At the HISS level, a near-interface Si dangling bond with three O back-bonds at SiO2/Si-strained Si0.75Ge0.25(001) (3.6 Å into the amorphous SiO2 from interface 2, total charge 0, reaction: Si-Cl + H2O → Si-OH + HCl) (remark: one path at one site in one model; the reactants have a lower arrangement; not checked against measurements) shows an EIS − [E(neutral passivated site) + E(H2O, gas)] of 0.02 eV.
According to r2SCAN+rVV10, a near-interface Si dangling bond with three C neighbours at nitrided SiO2 on the (0001) and (000-1) faces of 4H-SiC (0.7 Å into the 4H-SiC from interface 1, the Si face, (0001), of 4H-SiC against nitrided SiO2, total charge 0, reaction: Si-H + H2O → Si-OH + H2) (remark: one path at one site in one model; not checked against measurements) has an EIS − [E(neutral passivated site) + E(H2O, gas)] of 0.00 eV, a transition state (TS) energy with the non-interacting neutral passivated defect and H2O gas molecule as the reference of 1.38 eV and a final-state energy EFS measured from the neutral passivated site and gas-phase H2O at infinite separation of -1.24 eV.